Calculated properties

Compound; Case; Functional; Remark; Result
a-InGaZnO4 obtained at a quenching rate of 3 K ps⁻¹; In atom (bonded to 5 O at 2.04 to 2.37 Å), defect-free quenched configuration #1; r²SCAN with semicore states; "such values missed their lab check, which had only other elements; a learned potential made the glass"; ¹¹⁵In quadrupolar coupling constant C_Q -351 MHz
a-InGaZnO (In:Ga:Zn = 10:1:1); "In atom (bonded to 5 O; 2.91 Å from the defect) at interstitial H (charge +1; as a hydroxyl; nearest metals Zn at 2.2 Å, In at 2.5 Å, In at 2.6 Å, In at 2.7 Å and In at 2.9 Å)"; HSE06 on r²SCAN geometries; "such values missed their lab check, which had only other elements; a learned potential made the glass"; ¹¹⁵In quadrupolar coupling constant C_Q 210 MHz
amorphous indium gallium oxide with an atomic In:Ga ratio of 1:1; "In atom (bonded to 5 O; to 6 O without the defect; 2.50 Å from the defect) at an O vacancy (charge 0; the missing O was bonded to 3 In and 1 Ga; nearest metals Ga at 1.8 Å, In at 1.8 Å, In at 2.2 Å, In at 2.5 Å and Ga at 3.3 Å)"; DFT-r2SCAN; "such values missed their lab check, which had only other elements; a learned potential made the glass"; "¹¹⁵In quadrupolar coupling constant C_Q -53 MHz; asymmetry parameter η of the electric field gradient tensor 0.88"
amorphous In-Ga-Zn oxide (In:Ga:Zn = 2:2:1); In atom (bonded to 6 O at 2.07 to 2.48 Å), defect-free, quenched sample 7; DFT-r2SCAN; "such values missed their lab check, which had only other elements; a learned potential made the glass; the sign means little, as η is near 1"; "¹¹⁵In quadrupolar coupling constant C_Q -170 MHz; asymmetry parameter η of the electric field gradient tensor 0.94"
a-InGaZnO (In:Ga:Zn = 5:1:3); In atom (bonded to 6 O at 2.13 to 2.27 Å) (the higher in coupling of 2 such), defect-free quenched configuration #2; r²SCAN with semicore states; "such values missed their lab check, which had only other elements; a learned potential made the glass"; ¹¹⁵In quadrupolar coupling constant C_Q 140 MHz
a-InGaZnO (In:Ga:Zn = 4:1:1); "In atom (neighbours O at 2.06, 2.08, 2.09, 2.23 and 2.24 Å; nearest metal Zn at 3.21 Å; 2.33 Å from the defect) at an O vacancy (charge +2; the missing O was bonded to 2 In, 1 Ga and 1 Zn; nearest metals Ga at 2.3 Å, In at 2.3 Å, In at 2.5 Å, Zn at 2.7 Å and In at 3.6 Å)"; DFT-r2SCAN; "such values missed their lab check, which had only other elements; a learned potential made the glass; includes a lasting rearrangement of the glass"; "¹¹⁵In quadrupolar coupling constant C_Q 290 MHz; asymmetry parameter η of the electric field gradient tensor 0.45"
amorphous In-Ga oxide (In:Ga = 3:1); "In atom (bonded to 6 O; 3.21 Å from the defect) at interstitial H (charge +1; as a hydroxyl; nearest metals In at 2.6 Å, In at 2.6 Å, Ga at 2.8 Å, In at 2.8 Å and In at 3.2 Å)"; HSE06 on r²SCAN geometries; "such values missed their lab check, which had only other elements; a learned potential made the glass; includes a lasting rearrangement of the glass; the sign means little, as η is near 1"; ¹¹⁵In quadrupolar coupling constant C_Q 155 MHz
amorphous In-Zn oxide (In:Zn = 1:1); "In atom (bonded to 5 O; 3.49 Å from the defect) at an O vacancy holding one H (charge +1; as H on metal; the missing O was bonded to 3 In and 1 Zn; nearest metals In at 2.0 Å, In at 2.3 Å, In at 2.5 Å, Zn at 2.6 Å and Zn at 2.6 Å)"; HSE06 on r²SCAN geometries; "such values missed their lab check, which had only other elements; a learned potential made the glass"; ¹¹⁵In quadrupolar coupling constant C_Q -173 MHz
a-InGaZnO (In:Ga:Zn = 3:1:1); "In atom (bonded to 5 O; 3.97 Å from the defect) at an O vacancy holding one H (charge -1; as H on metal; the missing O was bonded to 3 In and 1 Ga; nearest metals Ga at 1.4 Å, In at 2.0 Å, In at 2.5 Å, In at 3.6 Å and Ga at 3.9 Å)"; HSE06 on r²SCAN geometries; "such values missed their lab check, which had only other elements; a learned potential made the glass; metals trap two of the electrons, and in HSE06 such forms are almost never as stable as charge +1"; ¹¹⁵In quadrupolar coupling constant C_Q 161 MHz
a-InGaZnO (In:Ga:Zn = 4:2:3); "In atom (bonded to 6 O; 3.17 Å from the defect) at interstitial H (charge -1; as a hydroxyl; nearest metals In at 2.6 Å, In at 2.8 Å, Zn at 2.8 Å, In at 2.9 Å and Zn at 3.0 Å)"; DFT-r2SCAN; "such values missed their lab check, which had only other elements; a learned potential made the glass; it may ionize in a larger cell; metals trap two of the electrons, and in HSE06 such forms are almost never as stable as charge +1"; "¹¹⁵In quadrupolar coupling constant C_Q 243 MHz; asymmetry parameter η of the electric field gradient tensor 0.15"
a-InGaZnO (In:Ga:Zn = 5:1:6); "In atom (neighbours O at 2.11, 2.18, 2.24, 2.25 and 2.29 Å; H at 1.87 Å; nearest metal In at 3.07 Å; 1.87 Å from the defect) at an O vacancy holding two H (charge +2; as one H on metal and a hydroxyl; the missing O was bonded to 3 In; nearest metals In at 2.0 Å, In at 2.3 Å, In at 2.6 Å, In at 2.9 Å and In at 3.3 Å)"; HSE06 on r²SCAN geometries; "such values missed their lab check, which had only other elements; a learned potential made the glass"; "¹¹⁵In quadrupolar coupling constant C_Q 190 MHz; asymmetry parameter η of the electric field gradient tensor 0.43"
amorphous indium zinc oxide with an atomic In:Zn ratio of 1:2; "In atom (bonded to 6 O; 2.56 Å from the defect) at interstitial H (charge -1; as a hydroxyl; nearest metals In at 2.6 Å, Zn at 2.7 Å, In at 2.8 Å, Zn at 2.8 Å and Zn at 2.9 Å)"; HSE06 on r²SCAN geometries; "such values missed their lab check, which had only other elements; a learned potential made the glass; metals trap two of the electrons, and in HSE06 such forms are almost never as stable as charge +1; includes a lasting rearrangement of the glass"; ¹¹⁵In quadrupolar coupling constant C_Q -149 MHz
In2O3 in the amorphous state; "In atom (bonded to 6 O; 3.39 Å from the defect) at interstitial H (charge -1; as H on metal; nearest metals In at 1.8 Å, In at 2.3 Å, In at 2.5 Å, In at 2.5 Å and In at 3.2 Å)"; DFT-r2SCAN; "such values missed their lab check, which had only other elements; a learned potential made the glass; usually not the lowest form at this charge"; "¹¹⁵In quadrupolar coupling constant C_Q -304 MHz; asymmetry parameter η of the electric field gradient tensor 0.66"
amorphous In-Ga oxide (In:Ga = 2:1); "In atom (with a share of the trapped electrons; neighbours O at 2.16, 2.16, 2.22 and 2.24 Å; nearest metal Ga at 2.92 Å; 2.13 Å from the defect) at an O vacancy (charge 0; the missing O was bonded to 1 In and 2 Ga; nearest metals Ga at 2.0 Å, In at 2.1 Å, Ga at 2.3 Å, In at 2.4 Å and In at 3.2 Å)"; DFT-r2SCAN; "such values missed their lab check, which had only other elements; a learned potential made the glass"; "¹¹⁵In quadrupolar coupling constant C_Q -64 MHz; asymmetry parameter η of the electric field gradient tensor 0.87"
amorphous indium zinc oxide with an atomic In:Zn ratio of 1:3; "In atom (with a share of the trapped electrons; neighbours O at 2.14, 2.17, 2.19 and 2.36 Å; nearest metal Zn at 2.94 Å; 1.86 Å from the defect) at an O vacancy (charge 0; the missing O was bonded to 1 In and 3 Zn; nearest metals Zn at 1.6 Å, Zn at 1.8 Å, In at 1.9 Å, Zn at 3.1 Å and Zn at 3.2 Å)"; LAK on r²SCAN geometries; "such values missed their lab check, which had only other elements; a learned potential made the glass; it may ionize in a larger cell"; "¹¹⁵In quadrupolar coupling constant C_Q -211 MHz; asymmetry parameter η of the electric field gradient tensor 0.21"
a-InGaZnO (In:Ga:Zn = 2:1:3); In atom (bonded to 6 O at 2.09 to 2.39 Å), defect-free quenched configuration #1; DFT-r2SCAN; "such values missed their lab check, which had only other elements; a learned potential made the glass"; "¹¹⁵In quadrupolar coupling constant C_Q 111 MHz; asymmetry parameter η of the electric field gradient tensor 0.88"
a-InGaZnO (In:Ga:Zn = 1:3:6); In atom (bonded to 6 O at 2.11 to 2.36 Å), defect-free quenched configuration #4; r²SCAN with semicore states; "such values missed their lab check, which had only other elements; a learned potential made the glass"; ¹¹⁵In quadrupolar coupling constant C_Q 173 MHz
a-InGaZnO (In:Ga:Zn = 2:1:1); "In atom (bonded to 6 O; 3.69 Å from the defect) at interstitial H (charge -1; as a hydroxyl; nearest metals In at 2.4 Å, In at 2.6 Å, Zn at 2.6 Å, In at 2.6 Å and In at 3.3 Å)"; DFT-r2SCAN; "such values missed their lab check, which had only other elements; a learned potential made the glass; it may ionize in a larger cell; metals trap two of the electrons, and in HSE06 such forms are almost never as stable as charge +1"; "¹¹⁵In quadrupolar coupling constant C_Q -314 MHz; asymmetry parameter η of the electric field gradient tensor 0.49"
a-InGaZnO (In:Ga:Zn = 3:1:2); In atom (bonded to 5 O at 2.11 to 2.29 Å), defect-free quenched configuration #3; HSE06 on r²SCAN geometries; "such values missed their lab check, which had only other elements; a learned potential made the glass"; ¹¹⁵In quadrupolar coupling constant C_Q 157 MHz
amorphous In-Ga-Zn oxide (In:Ga:Zn = 2:1:2); "In atom (bonded to 5 O; 3.82 Å from the defect) (the lower in coupling of 2 such) at interstitial H (charge -1; as H on metal; nearest metals Zn at 1.7 Å, Zn at 1.7 Å, In at 2.7 Å, In at 3.2 Å and Zn at 3.4 Å)"; DFT-r2SCAN; "such values missed their lab check, which had only other elements; a learned potential made the glass; usually not the lowest form at this charge"; "¹¹⁵In quadrupolar coupling constant C_Q -237 MHz; asymmetry parameter η of the electric field gradient tensor 0.62"